DFT results

Within vdW-DF-cx, SnSeS (space group R3m) is found to have a V/N of 24.8 Å³/atom.
zinc titanium oxide (ZnTiO<sub>3</sub>) (space group Fddd) was studied in HSE06, where its ΔE<sub>f</sub> equals -2.52 eV atom⁻¹. Experiment gives ZnTiO3 (R-3) a formation enthalpy of -309.1 kcal/mol (298 K).